Calculated properties

crystal & space group & case & method & remark & result \\
\hline
Al2PAs & P-4m2 & +2.4% biaxial strain in the (001) plane, other dimensions held & DFT (PBE) & - & ⟨d$_{NN}$⟩ 2.457 Å; d$_{min}$(As–first shell) 2.501 Å; maximum first-shell As–neighbour separation r$_{max}$ 2.501 Å \\
ordered Si$_{0.375}$Ge$_{0.625}$ & Cm & - & PBE0 & - & theoretical energy band gap 1.5 eV \\
InN & F-43m & +1.5% uniaxial strain along [110] & PET-OMat-S (machine-learned potential) & - & lowest ω$_{opt}$(Γ) (< 0 if imaginary) 425.7 cm⁻¹ \\
Ni3Cu3Sn2 & Pmm2 & -0.5% uniaxial strain along [001] & MACE-MPA-0 (machine-learned potential) & - & atomic volume 14 Å³ per atom \\
cubic PbTiO3 & Pm-3m & at 8 GPa & DFT (PBE) & - & theoretical energy band gap 1.6 eV \\
Cu3In & P-3m1 & - & vdW-DF & - & atomic volume 16 Å³ per atom \\
PbGe$_9$ & R3m & - & MACE-MPA-0 (machine-learned potential) & - & c$_{44}$ 25.65 GPa; VRH Poisson's ratio 0.292; polycrystalline longitudinal sound velocity 4.252 km s⁻¹; isotropic aggregate V$_S$ 2.303 km s⁻¹; θ$_D$ from elastic constants 261.8 K \\
spinel Y$_2$CdSe$_4$ & - & - & DFT (PBE) & - & enthalpy of formation -1.5 eV atom⁻¹ \\
Bi3V3N8 & Pm & -2.4% uniaxial strain along [100] & DFT (PBE) & - & CBM effective mass 0.65 m_e \\
Cr$_2$OSI$_2$ & Pmm2 & at 3 GPa & rev-vdW-DF2 & - & atomic volume 21 Å³ per atom \\
CoPdNi$_6$ & P4/mmm & - & DFT-LDA & - & DOS near E$_F$ (about ±0.2 eV) 1.423 states/eV per atom; degree of spin polarisation around E$_F$ -74.53 %; maximum site-projected spin moment 1.733 Bohr magnetons \\
PbSi$_5$C$_3$Ge$_3$ & P3m1 & - & DFT (PBE) & - & DOS near E$_F$ (about ±0.4 eV) 0.106 states/eV per atom \\
Al3InN4 & Pm-3m & - & DFT (r2SCAN) & - & theoretical smallest direct gap 4.067 eV \\
alpha-zirconium & P6$_3$/mmc & - & ADP (force field) & - & lowest ω$_{opt}$(Γ) (< 0 if imaginary) 83.67 cm⁻¹ \\
ZrSnS$_2$Se$_2$ & C2 & - & DFT (PBE) & - & theoretical energy band gap 1.0 eV \\
CoTiNi2Ge4 & Pm & +3% biaxial strain in the (100) plane, other dimensions held & DFT (PBEsol) & - & ⟨d$_{NN}$⟩ 2.410 Å; d$_{min}$(Co–first shell) 2.376 Å \\
ZrTiGe2 & Pmn21 & - & DFT (PBE) & - & atomic volume 18 Å³ per atom \\
In2AlN2Sb & Imm2 & - & AM05 & - & enthalpy of formation -0.1 eV atom⁻¹ \\
ordered GaTe$_{0.25}$Se$_{0.75}$ & P$\bar{3}$m1 & +2.25% shear strain between [11-20] and [0001] & HSE06@PBE & - & theoretical smallest direct gap 1.316 eV \\
Mg2GeSiN4 & Pc & +2% uniaxial strain along [100], other dimensions held & HSE06@PBE & - & theoretical energy band gap 4.8 eV \\
RbCuMnS$_2$ & I$\bar{4}$m2 & -3% biaxial strain in the (001) plane & mBJ & - & net spin moment 1.0 μB per atom \\
Ga$_2$PBr & P$\bar{6}$m2 & - & DFT-LDA & - & atomic volume 28 Å³ per atom \\
ordered ZnS$_{0.6}$Se$_{0.4}$ & I$\bar{4}$m2 & - & DFT (r2SCAN) & - & atomic volume 21 Å³ per atom \\
Ru$_2$PtPd$_2$Ni$_3$ & Pmm2 & - & PET-OMat-S (machine-learned potential) & without LO-TO splitting & ω$_{max}$(Γ) 226 cm⁻¹ \\
LiAgCl$_2$ & R$\bar{3}$m & -2% uniaxial strain along [0001] & PBE+D3(BJ) & - & atomic volume 19 Å³ per atom \\
alpha-quartz silica & - & +2% biaxial strain in the (0001) plane & non-SCC DFTB (tight binding) & - & strain energy 2.240 meV/atom; direction-averaged in-plane stress σ$_{ip}$ (positive for tension) 1.421 GPa \\
Mg$_3$Be$_3$Zn$_2$S$_8$ & C2/m & at 4 GPa & DFT (PBE) & - & directionally averaged hole effective mass (harmonic mean) 0.585 m_e \\
L10 FeNi & - & +2% biaxial strain in the (001) plane, other dimensions held & AM05 & - & lowest ω$_{opt}$(Γ) (< 0 if imaginary) 222.1 cm⁻¹ \\
Si$_2$CGe & P3m1 & +2% biaxial strain in the (10-10) plane, other dimensions held & DFT (PBE) & doubtful & strain energy 9.229 meV/atom \\
BaSrZr$_2$O$_6$ & Fm$\bar{3}$m & - & MACE-MPA-0+D3(BJ) (machine-learned potential) & without LO-TO splitting & ω$_{max}$(Γ) 801 cm⁻¹ \\
Cd3B2Sn3C2 & P-6m2 & -0.8% biaxial strain in the (0001) plane & DFT (PBE) & - & ε$_{zz}$ (z normal to the (0001) plane) 0.769 % \\
CeCoSi & P4/nmm & - & MACE-MPA-0 (machine-learned potential) & - & atomic volume 18 Å³ per atom \\